1. La2SrSe2F4 in I4/mmm, tetragonal, constrained to the SrLa2S2F4 lattice: OFR2 calculated direct gap Eg,dir 1.483 eV
2. Au2PbSiSe4 in I222, orthorhombic, constrained to the BaAu2SiSe4 lattice: HSE06 calculated direct gap Eg,dir 1.244 eV, directional harmonic mean hole mass ⟨1/mh*⟩⁻¹ 0.561 m_0
3. C23H25NO4 in P-1, triclinic: LDA calculated direct gap Eg,dir 1.862 eV
4. Ga2In2P2AsSb in C2, monoclinic: PBEsol+D3 calculated direct gap Eg,dir 0.149 eV